{Rh(acac)(CO), PH3} reactant complex of the gas-phase oxidative addition giving RhH(acac)(PH2)(CO), singlet; acac: acetylacetonate
functional: ωB97X-D3(BJ)
length of the P–H bond that is cleaved in the reaction: 1.41 angstrom
Mayer bond order for the phosphorus–hydrogen bond that undergoes cleavage in the reaction: 0.95
d(Rh–P) for the bond formed by the reaction: 2.20 angstrom
Mayer bond index of the Rh-P bond that the reaction creates: 0.99
d(Rh–H) for the bond formed by the reaction: 3.07 angstrom
Mayer bond index of the Rh-H bond that the reaction creates: 0.00